| compound | symmetry | case | method | result |
|---|---|---|---|---|
| Ta₄Ti₄SiGe₃ | Amm2, No. 38 | - | r2SCAN-L | DOS near E_F (about ±0.4 eV) 0.628 states/eV per atom |
| PbB₂Se₄ | I422, No. 97 | - | r2SCAN | average volume per atom 22.4 Å³/atom |
| GaInSc₂O₆ | P3̄m1, No. 164 | -2% [0001] uniaxial strain | r2SCAN | strain energy E_s 3.910 meV per atom; uniaxial stress σ (positive in tension) -4.836 GPa |
| Ca₂SrBaO₄ | Cmmm, No. 65 | - | MACE-MPA-0 (machine-learned potential) | elastic-constant Debye temperature T_D 450.4 K |